First-principles data

| Formula | Symmetry | Theory | Volume per atom [Å³ per atom] |
|---|---|---|---|
| CrTaNbO6 | P42nm | r²SCAN+U | 11 |